HSE gives Sc₂YN₃ [P4/nmm] a computed minimum direct band gap of 0.977 eV.
r²SCAN+D3(BJ) gives TiHf₂S₄Se₂ [C2/m] an effective mass of electrons of 0.53 m₀.